Formula, Symmetry, System, Functional, Remark, Vacuum work function [eV]
AlB₂, -, "slab model of the (101̄1) surface, thickness of about 10 Å, with substitution of the outermost Al by Mn", HSE06, -, 4.32
Ni₄Pd(100), C2/m, film thickness 10.8 Å, r2SCAN, -, 4.64
NaCl-type CeSb(001), -, film thickness 15.7 Å, PBEsol, doubtful, 3.63
IrO3, R-3c, "(11-20) surface, 12.0 Å film", PBEsol, -, 6.59
Mn₈N, -, "slab model of the (111) surface, approximately 8 Å thick", r2SCAN, doubtful: the cell isn't fully relaxed, 4.44
AlB2-type Ga₂Ba(112̄0), -, film thickness 8.7 Å, r2SCAN, -, 2.99
MgCa₂Sr₂(110), I4/mmm, film thickness 14.7 Å, r2SCAN, -, 2.76
Ag₃Au₂Pd₂(001), C2/m, film thickness 12.5 Å, HSE06, -, 4.26
GaZn₂Ti₃(100), Cmmm, film thickness 5.9 Å, HSE12s+SOC, -, 3.94
NiCuAl, I4mm, "(110) surface, 10.3 Å film", r2SCAN, -, 4.88
NiRu(112̄0), P3m1, film thickness 6.6 Å, PBEsol, -, 4.64
GaBiO4, Cmmm, "(100) surface, 9.9 Å film", r2SCAN, -, 7.24